splitting of the Si–Br bond in Si(SiH3)3–Br (a cluster mimicking Si after halogen-based etching) by molecular water under aqueous conditions, +3 explicit H2O, pure H2O, associative
functional: DLPNO-CCSD(T)/CBS//B3LYP-D4 plus ωB97M-V/SMD solvation
remark: this method missed its lab check; rough, as its top isn't a saddle
effective activation Gibbs energy at 25 °C (maximum rise above the lowest preceding minimum, reactants included): 31.4 kJ/mol
common logarithm of the transition-state theory (TST) rate per bond per second in pure water at 25 °C: 7.3

OH⁻-mediated Si–N bond breaking in the Si(NH2)F2-NHSiH3 cluster model of silicon nitride in water, 3 extra explicit H2O, [etchant] = 1 M, associative alternative to the lowest pathway found
functional: r2SCAN-D4/SMD//B3LYP-D4
remark: this method missed its lab check; ωB97M-V's Si-N barriers are far below those from measured etch rates
effective activation Gibbs energy at 25 °C (maximum rise above the lowest preceding minimum, reactants included): 47.7 kJ/mol

the aqueous cleavage of the Sn-O bond of Sn(OH)2F-OSn(OH)3 (a cluster model of SnO2) by OH⁻, 3 further explicit waters, etchant at 1 mol/L, hydrolysis
functional: ωB97M-V/SMD//B3LYP-D4
remark: this method missed its lab check; the metal has fewer neighbors than in many solids, so may react far more easily than its film; the metal may hold too few waters; ωB97M-V's barriers on metals are below measured ones; forms with a further bridge, which can be much lower, were left out
effective activation Gibbs energy at 25 °C (maximum rise above the lowest preceding minimum, reactants included): 48.0 kJ/mol
lg(k/s⁻¹) per bond from Eyring theory at 25 °C and c(etchant) = 1 mol/L: 4.4

OH⁻-mediated Sn–O bond scission in the SnO2 model cluster Sn(OH)3-OSn(OH)3 in water, hydrolysis reaction, 2 additional explicit waters, etchant concentration 1 mol/L
functional: LC-ωPBE-D3(BJ)/SMD//B3LYP-D4
remark: this method missed its lab check; the metal has fewer neighbors than in many solids, so may react far more easily than its film; the metal may hold too few waters; ωB97M-V's barriers on metals are below measured ones; forms with a further bridge, which can be much lower, were left out
effective activation Gibbs energy at 25 °C (maximum rise above the lowest preceding minimum, reactants included): 47.7 kJ/mol
lg(k/s⁻¹) per bond from Eyring theory at 25 °C and c(etchant) = 1 mol/L: 4.4

Ge-O bond breaking by H3PO4(aq) in GeO2 modeled as a GeF3-OGe(OH)3 cluster, associative pathway, 3 additional explicit waters, etchant concentration 1 mol/L
functional: r2SCAN-D4/SMD//B3LYP-D4
remark: this method missed its lab check
effective activation Gibbs energy at 25 °C (maximum rise above the lowest preceding minimum, reactants included): 46.1 kJ/mol
lg(k/s⁻¹) per bond from Eyring theory at 25 °C and c(etchant) = 1 mol/L: 4.7

the aqueous cleavage of the Si-O bond of Si(OH)3-OSiH3 (a cluster model of SiO2) by water (helped by NH3), 3 further explicit waters, etchant at 1 mol/L, associative path
functional: ωB97M-V/C-PCM//B3LYP-D4
remark: this method missed its lab check
effective activation Gibbs energy at 25 °C (maximum rise above the lowest preceding minimum, reactants included): 68.3 kJ/mol
lg(k/s⁻¹) per bond from Eyring theory at 25 °C and c(etchant) = 1 mol/L: 0.8

Sn-O bond breaking by HF(aq) in SnO2 modeled as a Sn(OH)3-OSn(OH)3 cluster, 1 further explicit water, etchant at 1 mol/L, a path on which the metal first binds the new group
functional: PBE0-D3(BJ)/SMD//B3LYP-D4
remark: this method missed its lab check; the metal has fewer neighbors than in many solids, so may react far more easily than its film; the metal may hold too few waters; ωB97M-V's barriers on metals are below measured ones; forms with a further bridge, which can be much lower, were left out
effective activation Gibbs energy at 25 °C (maximum rise above the lowest preceding minimum, reactants included): 47.4 kJ/mol
lg(k/s⁻¹) per bond from Eyring theory at 25 °C and c(etchant) = 1 mol/L: 4.5

HF2⁻-mediated Si–N bond breaking in the Si(NH2)3-NH2 cluster model of silicon nitride in water, 3 extra explicit H2O, [etchant] = 1 M, associative alternative to the lowest pathway found
functional: r2SCAN-D4/SMD//B3LYP-D4
remark: this method missed its lab check; ωB97M-V's Si-N barriers are far below those from measured etch rates
effective activation Gibbs energy at 25 °C (maximum rise above the lowest preceding minimum, reactants included): 32.2 kJ/mol

Si–C acid hydrolysis by H3O⁺(aq) in SiC or SiCO modeled as a SiF3-CH2SiH3 cluster, 3 extra explicit H2O, [etchant] = 1 M, associative alternative to the lowest pathway found
functional: DLPNO-CCSD(T)/CBS//B3LYP-D4 plus ωB97M-V/SMD solvation
remark: this method missed its lab check; probably too high, as the hydronium must stay beside the bond
effective activation Gibbs energy at 25 °C (maximum rise above the lowest preceding minimum, reactants included): 200.3 kJ/mol

aqueous cleavage of the Ga-O bond of Ga(OH)2(H2O)-OIn(OH)2(H2O) (a cluster model of an oxide of In, Ga, Zn or Sn, such as IGZO or ITO) by HF with H3O⁺, reactants plus 3 explicit H2O, preformed etchant complex conc. 1 M, incoming group attaches to the metal first
functional: LC-ωPBE-D3(BJ)/SMD//B3LYP-D4
remark: this method missed its lab check; the metal has fewer neighbors than in many solids, so may react far more easily than its film; the metal may hold too few waters; ωB97M-V's barriers on metals are below measured ones; forms with a further bridge, which can be much lower, were left out
effective activation Gibbs energy at 25 °C (maximum rise above the lowest preceding minimum, reactants included): 53.0 kJ/mol
per-bond log10 TST rate (rate in s⁻¹) for 1 M preassociated etchant at T = 25 °C: 3.5

the aqueous cleavage of the Si-Si bond of Si(SiH3)2(OH)-SiH3 (a cluster model of silicon) by HF2⁻, 3 further explicit waters, etchant at 1 mol/L, associative path
functional: PBE0-D3(BJ)/SMD//B3LYP-D4
remark: this method missed its lab check; rough, as its top isn't a saddle
effective activation Gibbs energy at 25 °C (maximum rise above the lowest preceding minimum, reactants included): 81.6 kJ/mol
lg(k/s⁻¹) per bond from Eyring theory at 25 °C and c(etchant) = 1 mol/L: -1.5

aqueous cleavage of the Si-O bond of SiH3-OSiH3 (a cluster model of hydrogen silsesquioxane) by water (helped by H3PO4), 3 extra explicit H2O, [etchant] = 1 M, associative alternative to the lowest pathway found
functional: ωB97M-V/C-PCM//B3LYP-D4
remark: this method missed its lab check
effective activation Gibbs energy at 25 °C (maximum rise above the lowest preceding minimum, reactants included): 83.0 kJ/mol

the aqueous cleavage of the Si-N bond of Si(NHSiH3)3-NH2 (a cluster model of silicon nitride) by F⁻, 3 further explicit waters, etchant at 1 mol/L, associative path
functional: ωB97M-V/C-PCM//B3LYP-D4
remark: this method missed its lab check; ωB97M-V's Si-N barriers are far below those from measured etch rates
effective activation Gibbs energy at 25 °C (maximum rise above the lowest preceding minimum, reactants included): 63.5 kJ/mol
lg(k/s⁻¹) per bond from Eyring theory at 25 °C and c(etchant) = 1 mol/L: 1.7

H3O⁺-assisted cleavage of the Si–O bond by H3PO4 in water for the SiF3-OSiH3 cluster model of SiO2, associative reaction path, 1 M etchant as a preformed complex, 3 added explicit waters
functional: r2SCAN-D4/SMD//B3LYP-D4
remark: this method missed its lab check; rough, as its top isn't a saddle
effective activation Gibbs energy at 25 °C (maximum rise above the lowest preceding minimum, reactants included): 45.0 kJ/mol
per-bond log10 TST rate (rate in s⁻¹) for 1 M preassociated etchant at T = 25 °C: 4.9

the aqueous cleavage of the Hf-O bond of Hf(OH)3-OTi(OH)3 (a cluster model of doped or mixed HfO2) by H2O2 (keeping its O-O bond), 3 further explicit waters, etchant at 1 mol/L, a path on which the metal first binds the new group
functional: PBE0-D3(BJ)/SMD//B3LYP-D4
remark: this method missed its lab check; the metal has fewer neighbors than in many solids, so may react far more easily than its film; the metal may hold too few waters; ωB97M-V's barriers on metals are below measured ones; forms with a further bridge, which can be much lower, were left out
Δ‡G at 25 °C (greatest increase from the reactants or any preceding local minimum, counting those off the path): 63.3 kJ/mol
lg(k/s⁻¹) per bond from Eyring theory at 25 °C and c(etchant) = 1 mol/L: 1.7

aqueous cleavage of the Ge-Ge bond of Ge(GeH3)(OH)2-GeH3 (a cluster model of germanium) by water (helped by F⁻), 3 additional explicit water molecules, 1 M etchant, direct pathway without adduct formation
functional: r2SCAN-D4/SMD//B3LYP-D4
remark: this method missed its lab check; ωB97M-V's barriers for Ge and SiGe are far above those from measured etch rates
effective activation Gibbs energy at 25 °C (maximum rise above the lowest preceding minimum, reactants included): 108.2 kJ/mol
lg(k/s⁻¹) per bond from Eyring theory at 25 °C and c(etchant) = 1 mol/L: -6.2